DFT results

We ran r²SCAN+rVV10 on the (100) face of YPtBi [F-43m] and found that its surface energy is 1.33 J/m².